Computed values

Within r2SCAN+rVV10 with HSE06 band edges, Sr(In) in strontium indium sulfide (SrIn2S4) [Fddd] (Wyck. 32h, x/a = 0.09, y/b = 0, z/c = 0.95, allowed chemical potentials that minimize the defect's E_f) (remark: further charges may be stable) is found to have an E_form (EF at midgap) of 1.44 eV.

K(Ba) in fresnoite (Ba2TiSi2O8) (growth conditions giving the lowest defect formation energy) was studied in r2SCAN with HSE06 band edges (remark: further charges may be stable), where its E_form (EF at midgap) equals 0.13 eV.